DFT results

1. La$_{5}$BaS$_{6}$ (#12): r2SCAN+rVV10 (remark: metallic, and in good metals electrons carry most of the heat) Pugh ratio (K/G) 1.93, v$_{l}$ 4.99 km/s, speed of sound (transverse waves) 2.76 km/s, average sound velocity 3.08 km/s, Debye temperature T$_{D}$ 309 K, lower limit of lattice thermal conductivity 0.66 W/m-K
2. Al$_{5}$V$_{4}$Ti (#123): r²SCAN (remark: metallic, and in good metals electrons carry most of the heat) Pugh ratio (K/G) 2.15, v$_{l}$ 6.54 km/s, speed of sound (transverse waves) 3.50 km/s, average sound velocity 3.91 km/s, Debye temperature T$_{D}$ 475 K, lower limit of lattice thermal conductivity 1.3 W/m-K
3. AuScY$_{2}$O (#123): r²SCAN (remark: metallic, and in good metals electrons carry most of the heat) Pugh ratio (K/G) 1.82, v$_{l}$ 4.93 km/s, speed of sound (transverse waves) 2.78 km/s, average sound velocity 3.09 km/s, Debye temperature T$_{D}$ 343 K, lower limit of lattice thermal conductivity 0.81 W/m-K
4. Au$_{3}$Gd$_{3}$Sb$_{4}$ (#220): r2SCAN+rVV10 Pugh ratio (K/G) 1.97, v$_{l}$ 3.75 km/s, speed of sound (transverse waves) 2.07 km/s, average sound velocity 2.30 km/s, Debye temperature T$_{D}$ 237 K, lower limit of lattice thermal conductivity 0.52 W/m-K